{"compound": "reaction Co(Me-amd)2* → Co(CH3NC(CH2)NCH3)(Me-amd)* + H* on Si-terminated CoSi2(111) precovered with 5.4 CH3 per nm²", "system": "1.49 nm² cell, Me-amd: N,N'-dimethylacetamidinate", "method": "rev-vdW-DF2", "remark": "the surface itself rearranges", "C-H distance in the transition state (breaking bond) [Å]": 1.53, "magnitude of the transition state's imaginary frequency (rigid slab) [cm-1]": 1120, "net Bader charge on the adsorbate in the transition state [e]": -1.71, "zero-point correction to the forward barrier [eV]": -0.16}
{"compound": "(101) face of alpha-cristobalite SiO2 carrying 4.9 hydroxyls per square nanometre as single silanols", "system": "Br atom (bonded to Ta; Br-Ta 2.40 Å) of intact adsorbed TaBr5, coverage = 0.61/nm2", "method": "r2SCAN+rVV10", "height above the adsorbate-free surface's top heavy atom [Å]": 4.3}
{"compound": "clean (100) facet of TiN", "system": "ordered monolayer of the carboxylic acid C8H8O2 (R-COOH → RCOO* + ½ H2, R = benzyl), surface density 3.2 molecules per nm², 2 in each cell", "method": "optB88-vdW on rev-vdW-DF2 geometries", "remark": "this kind of calculation missed its lab check; such changes were mostly too negative; noisy by about 0.05 eV", "change in work function on coating [eV]": 0.30}
{"compound": "rhodium metal", "space_group": "Fm-3m", "system": "random distribution of Mo on the Rh sublattice, defect-to-lattice-site ratio 12.0:100", "method": "PBEsol", "typical distance from Mo to the nearest Mo [Å]": 2.82, "typical distance from Mo to the nearest Rh [Å]": 2.62, "typical distance from Rh to the nearest Rh [Å]": 2.65}
{"compound": "diffusion of the pair of substitutional Cu and a vacancy on Ni sites along the (011) twin boundary in MnP-type NiSi", "method": "RPBE", "remark": "not checked against measurements", "segregation energy from the same defect in bulk NiSi (negative if bound) [eV]": -0.46}
{"compound": "amorphous indium zinc oxide with an atomic In:Zn ratio of 5:1", "system": "Zn atom (bonded to 4 O at 1.93 to 2.11 Å), defect-free, melt-quenched sample 5", "method": "r2SCAN with semicore states", "remark": "such values missed their lab check; a learned potential made the glass", "quadrupole coupling C_Q of ⁶⁷Zn [MHz]": 13.8}
{"compound": "2H-MoS2 (P63/mmc) with Br on 1.56% of the S sites (5.8×10²⁰ cm⁻³)", "system": "bulk layered crystal, periodic array of neutral dopants, at the undoped r2SCAN+rVV10 lattice, site symmetry m, no spin-orbit coupling", "method": "TASK on r2SCAN+rVV10 geometries", "remark": "not checked against measurements; another form is close in energy, and other methods may prefer it; other states lie between the host-like edges", "computed gap between the doped cell's filled and empty bands (at the sampled k-points) [eV]": 0.212}
{"compound": "β-gallium(III) oxide", "space_group": "C2/m", "system": "Al_Ga-Be_Ga associate, charge +1, spin 1, on the Ga site with 4 O at a mean 1.84 Å and the Ga site with 6 O at a mean 2.00 Å, about C1 symmetry, nucleus: Ga with 6 O at 1.91 to 2.18 Å, 2.18 Å from the atom with the most spin", "method": "HSE06", "remark": "the isotropic part lacks core polarization", "principal ⁶⁹Ga hyperfine value (smallest in size) [MHz]": -19.4, "principal ⁶⁹Ga hyperfine value (middle in size) [MHz]": -19.6, "principal ⁶⁹Ga hyperfine value (largest in size) [MHz]": -19.8}
{"compound": "zinc-blende gallium(III) arsenide", "system": "O_As-V_As associate, net magnetization 1 μB (q = +1), 0 μB (q = 0), metastable geometry for q = +1", "method": "r2SCAN", "remark": "one charge is never the lowest (negative U); this method missed its lab check", "transition level above valence band (+1/0) [eV]": 0.18, "transition level below conduction band (+1/0) [eV]": 0.77}
{"compound": "Ge(100)-(2×1)-H phase with all dimers doubly occupied as H–Ge–Ge–H", "system": "band of the skeletal bend at N bonded to two C and Ge (mixed with the motion of the slab's own bonds; skeletal bend at Ge bonded to three Ge and N; the lower in wavenumber of 2 such; one mode per cell) at the reacting site after the step Ge-H* + Hf(NEtMe)4 → Ge-NEtMe* + HfH(NEtMe)3, 1.3 nm² supercell", "method": "PBEsol", "remark": "not checked against measurements; the product may have lower forms", "infrared intensity (per cell, field normal to the surface) [km/mol]": 0.0}
{"compound": "a-InGaZnO4", "system": "O atom (bonded to 1 In and 2 Ga; 3.67 Å from the defect) at interstitial H (charge +1; as a hydroxyl; nearest metals Ga at 2.5 Å, Ga at 2.5 Å, In at 2.8 Å, In at 2.8 Å and Ga at 3.2 Å)", "method": "HSE06 on r2SCAN geometries", "remark": "such values missed their lab check; a learned potential made the glass; includes a lasting rearrangement of the glass", "quadrupole coupling C_Q of ¹⁷O [MHz]": 5.88}
{"compound": "the reaction CC(O)CO* → CC(C)O* + O* on Ir(100)", "method": "rev-vdW-DF2", "C-O distance in the transition state (breaking bond) [Å]": 1.96, "magnitude of the transition state's imaginary frequency (rigid slab) [cm-1]": 384, "net Bader charge on the adsorbate in the transition state [e]": -1.17, "zero-point correction to the forward barrier [eV]": -0.04}
{"compound": "SiGe (F-43m) at a substitutional Tl doping level of 3.7×10²⁰ cm⁻³ (Si-site dopant fraction x = 1.56%)", "system": "ordered alloy, neutral dopants in a periodic supercell, undoped r2SCAN lattice parameters, without SOC", "method": "r2SCAN", "remark": "the same calculation in HSE06 missed its lab check", "computed change in the band gap (undoped host with as many holes in jellium) [eV]": 0.008, "optical effective mass (undoped host with as many holes in jellium) [m_e]": 0.299, "unscreened plasma energy (undoped host with as many holes in jellium) [eV]": 1.30}
{"compound": "amorphous gallium zinc oxide with an atomic Ga:Zn ratio of 1:5", "system": "O atom (bonded to 4 Zn at 1.93 to 1.99 Å), defect-free, melt-quenched sample 4", "method": "r2SCAN with semicore states", "remark": "such values missed their lab check; a learned potential made the glass", "quadrupole coupling C_Q of ¹⁷O [MHz]": 1.16}
{"compound": "hydroxylated m-ZrO2(-111) at a bridging OH coverage of 4.5 nm⁻²", "system": "C atom (bonded to O, and to Zr of the surface) of intact adsorbed CO, coverage = 0.75/nm2", "method": "r2SCAN on r2SCAN+rVV10 geometries", "remark": "less sure, as electrons probably drifted into a level that the hole pulls down", "Bader charge of C (with the core hole, counting its charge) [e]": 0.72, "adsorbate's gain of Bader electrons with the core hole (which overstates the charge transfer)": 0.69}
{"compound": "β-phase Si3N4(0001) carrying 6.0 NH2 and 6.0 NH per nm², subsequently modified by 1.3 added HF per nm²", "system": "recoil ejection of NH3 from the surface, NH3 given 0.4487 eV along the outward surface normal as one unit, without covalent bonds to the substrate, N 0.64 Å beneath the top atom, 1.50 nm² cell, T = 0 K, one MD run", "method": "r2SCAN molecular dynamics", "remark": "may be off, as the trajectory didn't conserve energy well", "greatest force pulling the NH3 back [eV/Å]": 0.23, "rise of the NH3 at the greatest force [Å]": 0.59, "angle of its flight from the normal (as the NH3 comes clear) [degrees]": 13, "kinetic energy of its lateral motion (as the NH3 comes clear) [eV]": 0.01, "kinetic energy of its rotation and vibration (as the NH3 comes clear) [eV]": 0.01, "kinetic energy of the slab (as the NH3 comes clear) [eV]": 0.00}
{"compound": "wurtzite gallium(III) nitride", "system": "K_Ga defect, net charge +1, electron spin 3/2, roughly Cs local symmetry", "method": "PBEsol on HSE06 geometries", "remark": "a state with opposed spins is lower; the ground state is unsure", "net spin on all the Ga atoms [electrons]": 0.00, "net spin on all the K atoms [electrons]": 0.11, "net spin on all the N atoms [electrons]": 2.89}
{"compound": "I/RhAl(110) (Al/Rh termination, Cl precoverage 6.9 nm⁻²)", "system": "1.01 nm² surface supercell", "method": "RPBE//rev-vdW-DF2", "remark": "the same calculation in rev-vdW-DF2 missed its lab check on clean surfaces", "adsorption energy (negative if bound) [eV]": -1.65, "change in adsorption energy from the clean surface (positive if weaker) [eV]": 0.88}
{"compound": "antipolar o-HfO2 (Pbca) with 6.25% of cation sites occupied by Sc and 6.25% by P", "system": "fully relaxed, single Hf28Sc2P2O64 SQS", "method": "r2SCAN+rVV10", "effective coordination number of O": 3.1, "mean bond length of O [Å]": 2.049}
{"compound": "a free-standing (211) film of 5 cation layers cut from antipolar orthorhombic (Pbca) Hf0.5Zr0.5O2", "system": "indexed on a 10.0 × 5.2 × 5.1 Å cell, Hf and Zr in alternate planes, in-plane lattice relaxed, with areas as cut, bare", "method": "one-shot HSE06 on r2SCAN+rVV10 orbitals and geometries", "remark": "not checked against measurements; the k-mesh can miss a band edge", "electron affinity (from the bulk band edge, face with the higher vacuum level) [eV]": 2.58, "electron affinity (from the bulk band edge, face with the lower vacuum level) [eV]": 2.52}
{"compound": "defect complex of an oxygen vacancy and an added nitrogen atom near the a-HfO2/a-In3GaZn2O8 heterointerface", "system": "in the amorphous In3GaZn2O8, 2.9 Å away from interface 1", "method": "HISS", "remark": "one site in one model; includes a wider rearrangement of the stack; a lower structure may be missing; the passivant doesn't stay bonded at the defect; its depth differs with its charge; not checked against measurements", "binding energy (positive if bound) relative to a free N atom (Fermi level at the VBM of amorphous In3GaZn2O8) [eV]": 6.34}
{"compound": "bare, unpassivated amorphous Al2O3", "system": "C atom (in C2H5O; bonded to 3 H and C) of reacted EtOH (split into C2H5O (on Al) and H (on O)), coverage = 0.90/nm2", "method": "HSE06 ΔSCF on r2SCAN+rVV10 geometries", "remark": "not checked against measurements; one small patch, and a learned potential made the glass; other products may be lower", "core-level C 1s binding-energy shift (relative to C bonded to 3 H and C in gaseous EtOH) [eV]": -0.80}
{"compound": "copper dialuminide", "space_group": "I4/mcm", "system": "freestanding (100) thin film (t = 1.1 nm), 11 atomic planes, both surfaces truncated at the Al plane 1.09 Å above the next Al plane, ordered array of 3.5 F adatoms per nm² on the upper surface, current in the [010] direction at 300 K", "method": "r2SCAN", "remark": "not checked against measurements; partly reconstructed from the ideal cut", "ballistic conductance per width (Fermi level shifted by -0.2 eV) [G₀/nm]": 9.44, "ballistic conductance per width (Fermi level shifted by -0.1 eV) [G₀/nm]": 10.2, "ballistic conductance per width (Fermi level shifted by +0.1 eV) [G₀/nm]": 9.45, "ballistic conductance per width (Fermi level shifted by +0.2 eV) [G₀/nm]": 9.80}
{"compound": "gas-phase metathesis of Nb(CH3)3Cl2 with SiH3N(CH3)2 to form Nb(N(CH3)2)(CH3)2Cl2 and SiH3CH3", "method": "PW6B95-D3(BJ)//ωB97X-D3(BJ)", "remark": "not checked against measurements", "reaction enthalpy at 298 K [kJ/mol]": -82.9}